surface reaction in which Rh(cod)(Cp)* and O* give Rh(cyclo[CCH2CH2CHCHCH2CH2CH])(Cp)* and OH* on a Rh(100) slab, cod: 1,5-cyclooctadiene | harmonic transition-state theory on rev-vdW-DF2 (remark: this method missed its lab check on barriers; an adsorbate's ring lies on the surface, and has nearly left its metal) | log10 of the backward rate constant in s⁻¹ (300 °C, per site at unit coverages): -17.3
the reaction CH3CH2OH* → CH3CHOH* + H* on Mo(110) precovered with 2.3 acac per nm², 1.75 nm² cell, acac: acetylacetonate | harmonic transition-state theory on RPBE//rev-vdW-DF2 (remark: the layer has a lower arrangement that the search missed) | log10 of the backward rate constant in s⁻¹ (300 °C, per site at unit coverages): 5.6
HCl* → Cl* + H* on Al-terminated NiAl(100) | harmonic transition-state theory on rev-vdW-DF2 (remark: this method missed its lab check on barriers; probably too high; no saddle, as the path falls straight to the products; a reactant or product has no intact minimum) | log10 of the backward rate constant in s⁻¹ (300 °C, per site at unit coverages): -3.7
reaction Ru(chd)(CO)3* → Ru(cyclo[CH2CHCHCHCHCH])(CO)3* + H* on Ru(10-15), chd: 1,3-cyclohexadiene | harmonic transition-state theory on rev-vdW-DF2 (remark: this method missed its lab check on barriers; an adsorbate's ring lies on the surface, and has nearly left its metal; the barrier may be far too high, as the path may not begin at the reactant's lowest pose; it probably has a faster way to split) | log10 of the backward rate constant in s⁻¹ (300 °C, per site at unit coverages): -5.6